{"compound": "O interstitial defect in amorphous InGaZnO4, cooling rate = 270 K/ps", "system": "at a site where it rests at charge 0 as a peroxide ion, with O bonded to In at 2.16 Å, In at 2.19 Å, Zn at 2.37 Å, and O bonded to Zn at 1.96 Å, Zn at 2.06 Å", "method": "HSE06", "remark": "a learned potential made the glass; not checked against measurements, and a related check on crystals missed; a single hole may be bound too weakly; one site in one model; a lower form of another sort isn't counted", "transition level ε(0/-) measured down from the CBM [eV]": 0.40, "transition level ε(-/2-) measured down from the CBM [eV]": 1.39, "transition level ε(0/-) measured from the VBM [eV]": 2.12, "transition level ε(-/2-) measured from the VBM [eV]": 1.14}